r2SCAN predicts that SrLaY2Fe in P4/mmm has a nearest neighbours (La–Fe) of 2.74 Å, a nearest neighbours (Y–Fe) of 2.79 Å and a nearest neighbours (Sr–Y) of 3.91 Å.
r2SCAN predicts that CrNi15Cu4 in P4/mmm has a net magnetic moment of 0.38 μB per atom.
r2SCAN gives Li6WN4 in P42/nmc a mean Bader basin volume (Li) of 3.1 Å³, a mean Bader basin volume (W) of 12.7 Å³ and a mean Bader basin volume (N) of 19.2 Å³.
r²SCAN + SOC gives Mg2Co3Sn in P63/mmc a magnetic anisotropy constant of 2.34 MJ/m³, a magnetic anisotropy energy of 0.45 meV per magnetic atom, a magnetic anisotropy field of 10 T, a magnetic hardness parameter of 2.95, a bound on the energy product of 67 kJ/m³ and a spin magnetisation of 0.58 T.
r2SCAN gives KNp(SO4)2 in P-1 a net magnetic moment of 0.33 μB per atom.
r2SCAN gives Ti3NbPd in C2/m a states at the Fermi level per eV per atom of its element (Ti 3d) of 1.28, a states at the Fermi level per eV per atom of its element (Nb 4d) of 0.83 and a states at the Fermi level per eV per atom of its element (Pd 4d) of 0.20.
r2SCAN predicts that Ba3Lu2OsO9 in P-3m1 has a states at the Fermi level per eV per atom of its element (Ba 5d) of 0.075, a states at the Fermi level per eV per atom of its element (Lu 5d) of 0.032, a states at the Fermi level per eV per atom of its element (Lu 4f) of 0.034, a states at the Fermi level per eV per atom of its element (Os 5d) of 2.66 and a states at the Fermi level per eV per atom of its element (O 2p) of 0.32.
r²SCAN+U predicts that KNa2PuO5 in Immm has a computed band gap of 2.10 eV.
r2SCAN gives Nd2Cu2Cd in P4/mbm an electrons per atom (filled shells, Nd 5d) of 2.6, a band centre from the Fermi level (filled shells, Nd 5d) of -1.93 eV, an electrons per atom (filled shells, Cu 3d) of 9.7, a band centre from the Fermi level (filled shells, Cu 3d) of -3.34 eV, an electrons per atom (filled shells, Cd 4d) of 9.9 and a band centre from the Fermi level (filled shells, Cd 4d) of -8.83 eV.
r2SCAN predicts that MgTiF6 in Fm-3m has a bulk over shear modulus of 1.93, a longitudinal sound speed of 7.30 km/s, a transverse sound speed of 4.04 km/s, a mean sound speed of 4.50 km/s, a Debye temperature of 553 K and a minimum lattice thermal conductivity of 1.5 W/(m K).
r2SCAN gives SrNiZnGa in R3m a reflectance (450 nm) of 50 %, a reflectance (550 nm) of 48 %, a reflectance (633 nm) of 53 % and a reflectance (650 nm) of 55 %.
r2SCAN gives LaPt3Ga5 in Pnma a nearest neighbours (Pt–Ga) of 2.50 Å and a nearest neighbours (La–Ga) of 3.26 Å.
r2SCAN gives YPt2Zn2 in I4/mmm a unscreened plasma energy of free electrons of 5.60 eV, a least unscreened plasma energy over polarisations of 5.52 eV, a lowest plasmon of 11.94 eV, a plasmonic quality −ε1/ε2 at 633 nm of 0.29, a sunlight absorbed by an opaque piece of 34 % and a daylight through a 10 nm film of 33 %.
r2SCAN gives Ti6FeAl2 in P-62m a field gradient Vzz (Fe) of 9.10 ×10²¹ V/m², a field gradient's asymmetry (Fe) of 0.02, a field gradient Vzz (Al) of 2.78 ×10²¹ V/m², a field gradient's asymmetry (Al) of 0.07, a quadrupole coupling size (Al) of 9.86 MHz and a highest NQR line (Al) of 2.96 MHz.
r²SCAN+rVV10 predicts that C5H8ClN3 in C2/m has an elastic constant (C46) of -1.1 GPa.
r2SCAN predicts that Pd5ZnS in P4/mmm has a states at the Fermi level per eV per atom of its element (Pd 4d) of 0.28, a states at the Fermi level per eV per atom of its element (Zn 3d) of 0.003 and a states at the Fermi level per eV per atom of its element (S 3p) of 0.45.
r2SCAN gives KIrPtGe2 in I-4m2 a permittivity at 633 nm (ε1) of 8.1 and a permittivity at 633 nm (ε2) of 15.
r2SCAN predicts that Zn4Ga5Al in P-1 has a computed band gap of 0.00 eV.
r2SCAN gives FeCo4Ir in P4/mmm a states at the Fermi level of 0.66 per eV per atom.
r²SCAN+rVV10 shifted to the HSE06 gap gives NaAgCaCl4 in Imma a refractive index at 589 nm (along a) of 1.70, a refractive index at 589 nm (along b) of 1.72 and a refractive index at 589 nm (along c) of 1.72.
r2SCAN predicts that MgCu8In3 in R3m has a colour CIELAB (L*) of 88, a colour CIELAB (a*) of -1, a colour CIELAB (b*) of 2 and a colour CIELAB (C*) of 3.
r2SCAN gives YAgGa in P-62m a unscreened plasma energy of free electrons of 3.89 eV, a least unscreened plasma energy over polarisations of 3.18 eV, a lowest plasmon of 13.12 eV, a sunlight absorbed by an opaque piece of 44 %, a daylight through a 10 nm film of 29 % and a width of hyperbolic range of 0.00 eV.
r2SCAN gives La2Ni3Ga in P63/mmc a colour CIELAB (L*) of 82, a colour CIELAB (a*) of -3, a colour CIELAB (b*) of 7 and a colour CIELAB (C*) of 8.
r²SCAN + SOC predicts that TlSc2F7 in Cmmm has a r2SCAN gap with the coupling of 5.05 eV.
r²SCAN+rVV10 gives Ba2Ca2Sb2O in I4/mmm a computed least direct gap with spin-orbit coupling of 0.48 eV.
r2SCAN predicts that Ni3Ir2 in R-3m has a mean spins with what they induce (Ir) of 0.46 μB.
r2SCAN predicts that Hf2In2C in R-3m has a bulk modulus of 111 GPa.
r2SCAN predicts that Aurivillius-phase SrBi4Ti4O15 in Cmc21 has a hole mass (along b) of 3.9 m_e and a hole mass (along c) of 8.3 m_e.
r2SCAN predicts that V8GaC4 in C2/m (remark: metallic, and in good metals electrons carry most of the heat) has an electronic thermal conductivity by Wiedemann Franz at 300 K of 7.2 W/(m K), a bulk over shear modulus of 2.44, a longitudinal sound speed of 7.44 km/s, a transverse sound speed of 3.83 km/s, a mean sound speed of 4.29 km/s, a Debye temperature of 572 K and a minimum lattice thermal conductivity of 1.7 W/(m K).
r2SCAN gives Sc3PdAl12 in P4/mmm a states at the Fermi level of 0.28 per eV per atom.
r2SCAN predicts that BaAcF5 in C2/c has a field gradient Vzz (Ba) of 5.44 ×10²¹ V/m², a field gradient's asymmetry (Ba) of 0.87, a quadrupole coupling size (Ba) of 31.0 MHz, a highest NQR line (Ba) of 17.4 MHz, a field gradient Vzz (Ac) of 28.4 ×10²¹ V/m² and a field gradient's asymmetry (Ac) of 0.00.
r2SCAN gives Ti5Ta4W2 in P-1 a mean Bader charge (Ti) of 0.72 e, a mean Bader charge (Ta) of -0.26 e and a mean Bader charge (W) of -1.28 e.